Simulation summary

PET-OMat-S (machine-learned potential) predicts that Fe$_{Ni}$ in ZrNi$_{2}$In$_{5}$ (C2/m, no. 12) (1/8 substitution) has a substitution energy E$_{sub}$ of 0.92 eV. MS-B86bl gives Cu$_{Rh}$ in RhSn (P$\bar{3}$m1, no. 164) (1/18 substitution) a density of states N(E) averaged over approximately E$_{F}$ ± 0.4 eV of 0.409 states/eV per atom. DFT (PBEsol) predicts that a sheet of copper trifluoride has an electron affinity χ of 8.48 eV. DFT (r2SCAN) gives a neutral In vacancy (site 1 of 2) in Y2In3Al3N8 (P-4) (32-atom cell) an average outward displacement of the defect's nearest neighbors of 0.501 Å and a largest host-atom relaxation distance of 0.802 Å. HSE06+D3(BJ) gives CuRuBr$_{6}$ (C2/m, no. 12) a calculated band gap of 1.14 eV. hybrid DFT (HSE06) gives Na$_{i}^{0}$ in NaCuClI (P3m1, no. 156) (36-atom host supercell, chemical potentials taken from the elemental phases) (remark: doubtful: it includes the strain energy of another functional's geometry) a defect formation enthalpy ΔH$_{f}$ of 1.13 eV. rev-vdW-DF2 gives a neutral S interstitial in Pt2SSe3 (P3m1) (24-atom cell) a density of states N(E) averaged over approximately E$_{F}$ ± 0.4 eV of 0.254 states/eV per atom. SevenNet-0 (machine-learned potential) gives TiWNi$_{2}$Si$_{2}$ (P2$_{1}$/m, no. 11) an E$_{form}$ of -0.66 eV per atom. DFT (LDA) gives MnAuAg (I4mm, no. 107) a calculated band gap of 0.00 eV. r2SCAN+D3(BJ) predicts that ZrTiTe$_{4}$ (C2/m, no. 12) has an E$_{form}$ of -0.94 eV per atom. hybrid DFT (HSE06) predicts that Mg2Pd2Ga3 (C2/m) has a density of states N(E) averaged over approximately E$_{F}$ ± 0.2 eV of 0.226 states/eV per atom. DFT (PBEsol) gives the (010) surface plane of Rb$_{2}$NaMnO$_{4}$ (P2$_{1}$/m, no. 11) (8.9 Å slab) a surface energy γ of 0.40 J m-2. hybrid DFT (HSE06) predicts that a (001) film of Ag8Zn2Ga (about 12 Å thick (on the ordered crystal's own axes), with Li for the outermost Ag) has a calculated band gap of 0.00 eV. hybrid DFT (HSE06) predicts that the (101) surface plane of Ti$_{5}$ZnSb$_{2}$ (I4/mcm, no. 140) (11.4 Å slab) has a density of states N(E) averaged over approximately E$_{F}$ ± 0.2 eV of 0.524 states/eV per atom. DFT (PBEsol) predicts that Sc$_{Ga}$ in wurtzite gallium mononitride (1/18 substitution) has a median photon energy of the optical transitions of 7.161 eV. DFT (LDA) gives the (11-20) surface of U2PN2 (P-3m1) (7.5 Å film) a total magnetic moment per atom of 0.42 Bohr magnetons per atom.